First-principles data

According to transition-state theory on rev-vdW-DF2//r²SCAN+rVV10, the reaction N-GaCl2* + NH3 → N-GaCl(NH2)* + HCl (co-reactant's ligand exchange; following N-H* + GaCl3 → N-GaCl2* + HCl; the grafted Ga is bonded to one N and one NH2 of the surface) on NH2/H-terminated GaN(10-10) (one NH2 per surface Ga, one H per surface N) (simulation box cross-sectional area: 0.99 nm2) (remark: r2SCAN+rVV10 missed its lab check on barriers; a higher saddle may lie on the way; the products lie above the transition state) has a log10 of the rate constant (s⁻¹) for reaction from the adsorbed state at 300 °C of 4.9 and a log10 of the rate constant (s⁻¹) for reaction from the adsorbed state at 400 °C of 5.8.
At the transition-state theory on r²SCAN+rVV10 level, the reaction O-WCl4* + BH3 → O-WHCl3* + BH2Cl (ligand swap with a co-reactant; following O-H* + WCl5 → O-WCl4* + HCl; the grafted W is bonded to one O and one OH of the surface) on hydroxylated α-cristobalite SiO2(101) with 4.9 single silanols per nm² (slab model with a 1.63 nm² lateral cell) (remark: not checked against measurements; a lower path may exist; the products lie above the transition state) shows a log10 of the rate constant in s⁻¹ from the adsorbed state at 100 °C of 3.7, a log10 of the rate constant in s⁻¹ from the adsorbed state at 200 °C of 6.0, a log10 of the rate constant in s⁻¹ from the adsorbed state at 300 °C of 7.5 and a log10 of the rate constant in s⁻¹ from the adsorbed state at 400 °C of 8.5.
At the transition-state theory on rev-vdW-DF2//r²SCAN+rVV10 level, the reaction B-N-H* + SiH2Cl2 → B-N-SiH2Cl* + HCl (next cycle's ligand exchange; following N-H* + BCl3 → N-BCl2* + HCl and then N-BCl2* + NH3 → N-BCl(NH2)* + HCl and then N-BCl(NH2)* + NH3 → N-B(NH2)2* + HCl; the grafted B is bonded to one NH of the surface) on (0001) surface of β-Si3N4 covered with NH2 (6.0 nm⁻²) and NH (6.0 nm⁻²) (simulation box cross-sectional area: 1.50 nm2) (remark: r2SCAN+rVV10 missed its lab check on barriers; the products lie above the transition state) shows a log10 of the rate constant (s⁻¹) for reaction from the adsorbed state at 300 °C of 8.6 and a log10 of the rate constant (s⁻¹) for reaction from the adsorbed state at 400 °C of 9.2.
According to transition-state theory on rev-vdW-DF2//r²SCAN+rVV10, the reaction GeH3CH3(g) → GeH2CH3* + H* (dissociative adsorption) at facing atoms of two dimer rows (bare Si and bare Si) on clean Si(001)-2×1 (2.36 nm² cell) (remark: r2SCAN+rVV10 missed its lab check on barriers; a state with two lone dangling bonds may have a lower, spin-polarized form; the saddle may be that of another motion) has a log10 of the rate constant in s⁻¹ from the adsorbed state at 1000 °C of 11.7.
At the transition-state theory on rev-vdW-DF2//r²SCAN+rVV10 level, the reaction AlCl3 → AlCl2* + Cl* (dissociative adsorption) on bare Ge(100), with buckled dimers (p(2×2)) (slab model with a 1.28 nm² lateral cell) (remark: r2SCAN+rVV10 missed its lab check on barriers; the saddle may be that of another motion) shows a log10 of the rate constant in s⁻¹ from the adsorbed state at 100 °C of 5.9, a log10 of the rate constant in s⁻¹ from the adsorbed state at 200 °C of 7.4, a log10 of the rate constant in s⁻¹ from the adsorbed state at 300 °C of 8.3 and a log10 of the rate constant in s⁻¹ from the adsorbed state at 400 °C of 9.0.
At the transition-state theory on rev-vdW-DF2//r²SCAN+rVV10 level, the reaction CH3* + H* → CH4(g) (recombinative desorption) at two bonded surface atoms (In-CH3 and Sb-H) on otherwise clean InSb(110) (1.80 nm² cell) (remark: r2SCAN+rVV10 missed its lab check on barriers) shows a log k (base 10, s⁻¹), 300 °C of 2.3, a log k (base 10, s⁻¹), 400 °C of 3.8 and a log k (base 10, s⁻¹), 500 °C of 5.0.
At the transition-state theory on HSE06-D3(BJ)//r²SCAN+rVV10 level, the reaction AlCl3(g) → AlCl2* + Cl* (dissociative adsorption; AlCl2 goes to the In atom and Cl to the N atom) at two bonded surface atoms (bare In and bare N) on clean InN(11-20) surface (slab model with a 1.40 nm² lateral cell) (remark: r2SCAN+rVV10 missed its lab check on barriers; a lower path may exist) shows a log10 of the rate constant in s⁻¹ from the adsorbed state at 400 °C of -12.8, a log10 of the rate constant in s⁻¹ from the adsorbed state at 550 °C of -7.8 and a log10 of the rate constant in s⁻¹ from the adsorbed state at 700 °C of -4.4.
According to transition-state theory on r²SCAN+rVV10, the reaction MeOH → OMe* + H* (dissociative adsorption) on bare rutile TiO2(110) (1.15 nm² cell) (remark: this method missed its lab check on barriers; sensitive to the slab's thickness) has a log10 of the rate constant in s⁻¹ from the adsorbed state at 100 °C of 11.9, a log10 of the rate constant in s⁻¹ from the adsorbed state at 200 °C of 12.0, a log10 of the rate constant in s⁻¹ from the adsorbed state at 300 °C of 12.1 and a log10 of the rate constant in s⁻¹ from the adsorbed state at 400 °C of 12.2.
According to transition-state theory on HSE06-D3(BJ)//r²SCAN+rVV10, the ligand transfer F* + BCl3 → Cl* + BFCl2, which hands Cl to a top Cd atom (originally bonded to 7 F) on CdF2(111) (1.50 nm² cell) (remark: r2SCAN+rVV10 missed its lab check on barriers; a barrierless path may exist; the saddle may be that of another motion) has a log10 of the rate constant (s⁻¹) from the adsorbed state at 150 °C of 11.5, a log10 of the rate constant (s⁻¹) from the adsorbed state at 250 °C of 11.7 and a log10 of the rate constant (s⁻¹) from the adsorbed state at 350 °C of 11.9.